| crystal | system | theory | remark | interatomic distance d(Ru-S) [angstrom] |
|---|---|---|---|---|
| gaseous RuS⁺ | sextet, cation of: ruthenium monosulfide | ωB97X-D3(BJ) | a ground state's spin is unsure | 2.100 |